Simulation summary

MoLaBaO₄ [I4mm, no. 107]
functional: r2SCAN
magnetic moment per atom: 0.00 Bohr magnetons per atom

TiMnO₃ [R3c, no. 161], element: Mn
functional: PBEsol+U+V (U and V by linear response)
largest magnetic moment on any atom calculated with PBEsol+U+V: 4.18 μB

Ba2SrHf2O7 [I4/mmm]
functional: r²SCANh
magnetic moment per atom: 0.00 Bohr magnetons per atom

NaFe2O3 [P-1]
functional: r2SCAN
magnetic moment per atom: 0.00 Bohr magnetons per atom